Calculated properties

Compound; Space group; Case; Method; Remark; Result
PdGa₅; I4/mcm; r2SCAN-optimized geometry; HSE06 + Boltzmann transport with a constant relaxation time; "the same calculation in r2SCAN missed its lab check on Hall coefficients for a constant mean free path; so anisotropic that a polycrystal's value can lie far from the mean"; "initial slope dρ_H/dB of the ordinary Hall resistivity for B ∥ a at 295 K (negative if electron-like) 4.58 ×10⁻¹⁰ m³/C; R_H (ordinary, B → 0, B ∥ c, T = 295 K, negative if electron-like) 4.86 ×10⁻¹⁰ m³/C; direction-averaged ordinary low-field Hall coefficient R_H at 295 K (negative for electrons) 4.67 ×10⁻¹⁰ m³/C"
TaC; Fm-3m; zinc diffusing by the vacancy mechanism, substituting for C, as a complex with a vacant C site; r2SCAN meta-GGA; not checked against measurements; binding energy of the solute–vacancy pair (positive values mean binding) 0.09 eV
reaction Ir(Cp)* → Ir(cyclo[CCHCHCHCH])* + H* on Si-terminated IrSi(011) (axes b < a < c); -; -; rev-vdW-DF2; this method puts whole depositions too far uphill; ΔE_rxn (species adsorbed separately) 0.48 eV
bare Mo(110); -; full inhibitor layer of thiophene (bound by thiophene → C4H4S*), 1.54 nm² cell, 2.6 molecules per nm²; r²SCAN+rVV10; a denser layer of further products may form; "maximum pinhole diameter after loss of the most weakly bound molecule 5.4 Å; fraction of surface area covered by the molecules' vdW spheres 0.85; maximum gap diameter, d_max 1.5 Å; mean top-atom height of the adsorbed molecules above the surface 3.0 Å"
clean Si(001)-2×1; -; reaction SbH3(g) → SbH2* + H* (dissociative adsorption) at neighbouring atoms of two dimers in one row (bare Ge and bare Ge), 2.36 nm² cell; r²SCAN+rVV10; -; "interatomic distance of the newly created Sb-Ge bond in the reaction product 2.64 Å; interatomic distance of the newly created H-Ge bond in the reaction product 1.53 Å"
gas-phase dissociative electron attachment e⁻ + InMe(OAc) → In(OAc)⁻ + CH3; -; -; CCSD(T)//ωB97X-D3(BJ); not checked against measurements; minimum energy thermochemically required for the reaction at 0 K 0.49 eV
RuAl; Pm-3m; under a constant hydrostatic tension of 2 GPa, in tension along [100], other stresses relaxed, stress and strain counted from the hydrostatic state; r2SCAN meta-GGA; -; length of the most stretched Ru–Ru bond at 20% tensile strain 3.588 Å
isolated Zn atom on free-standing monolayer h-BN with a four-atom hole (one N and its 3 neighbours) passivated by one H on each of its 6 rim atoms; -; -; rev-vdW-DF2 on r²SCAN+rVV10 geometries; the same calculation in r2SCAN+rVV10 missed its lab check; "binding strength at the deepest site, measured from the isolated atom (positive if bound) 0.16 eV; energy at the top of the pass-through barrier, relative to the atom far from the sheet 1.52 eV; energy of the lowest-energy site referenced to the adatom on the pristine sheet -0.04 eV; saddle-point energy for permeation through the sheet, relative to an adatom on the pristine sheet 1.64 eV"